DFT results

| Compound | Symmetry | Case | Method | Result | lab value |
|---|---|---|---|---|---|
| BaBiSe3 | P212121 | - | hybrid DFT (HSE06) | complexity factor of the holes in HSE06 2.3; hole mass in HSE06, in the lightest direction 0.72 mₑ; hole mass in HSE06, in the heaviest direction 1.47 mₑ; least vertical distance from the holes' band to the next, near its edge, in HSE06 0.00 eV; assured complexity factor of the holes in HSE06 2.3; assured density-of-states mass of the holes in HSE06 1.53 mₑ | - |
| COTi4 | #166 | - | DFT (r2SCAN) | density 4.75 g/cm³; energy above competing phases 136 meV/atom; cohesive energy 6.12 eV/atom; states at Fermi level 0.57 per eV per atom | - |
| AgSY2 | #63 | neutral Y vacancy, Y-rich | r2SCAN+rVV10 | defect formation energy 2.29 eV | - |
| C2NTa4 | #166 | - | DFT (r2SCAN) | density 14.80 g/cm³; energy above competing phases 79 meV/atom; cohesive energy 8.22 eV/atom; states at Fermi level 0.29 per eV per atom | - |
| B6Co21Cr2 | #225 | - | DFT (r2SCAN) | volume 9.7 Å³ per atom | - |
| CdSiP2 | I-42d | - | hybrid DFT (HSE06) | theoretical least direct gap 2.02 eV; theoretical band gap with spin-orbit coupling 2.01 eV; density 3.96 g/cm³; energy above competing phases -102 meV/atom | smallest direct gap = 2.75 eV (chalcopyrite, 300 K, A, B, C transitions unresolved, electroreflectance), band gap = 2.2 eV (chalcopyrite, 298 K), density = 3.97 g/cm³ (chalcopyrite, pycnometric) |
| ZnHfN2 | Pna21 | - | r2SCAN+rVV10 | volume 13.3 Å³ per atom | - |
| Co2ZrSi | Fm-3m | - | DFT (r2SCAN) | volume 13.2 Å³ per atom | - |
| Au2Nd2Zn15(10-11) surface | #166 | - | DFT (r2SCAN) | work function 3.81 eV | - |
| AsLaO3(10-1) surface | #11 | - | DFT (r2SCAN) | surface energy 0.56 J/m² | - |
| AgCu7 | #123 | - | DFT (r2SCAN) | volume 12.2 Å³ per atom | - |
| ThB4 | P4/mbm | - | DFT (r2SCAN) | energy of formation -0.65 eV per atom | formation enthalpy = -52 kcal/mol, or -0.451 eV/atom (tetragonal, D1e type, 298 K) |